Within r²SCAN, a Ga atom (with a share of the trapped electrons; neighbours O at 1.87, 1.91 and 1.91 Å; nearest metal In at 2.88 Å; 1.59 Å from the defect) at an O vacancy (charge 0; the missing O was bonded to 2 In, 1 Ga and 1 Zn; nearest metals Ga at 1.6 Å, In at 1.9 Å, Zn at 2.0 Å, In at 2.3 Å and In at 3.6 Å) in amorphous InGaZnO$_{4}$ quenched at 270 K/ps (remark: a learned potential made the glass) is found to have a defect-induced increase in the s-electron population of the atom's sphere of 0.07.